compound & space group & case & functional & result \\
\hline
CuGaGe$_2$P$_4$ & Pc & without spin polarization & r2SCAN+rVV10 & formation energy from the elements -0.23 eV atom⁻¹ \\
PtTiF$_7$ & C2 & - & r2SCAN+rVV10 & V/N 13.4 Å3/atom \\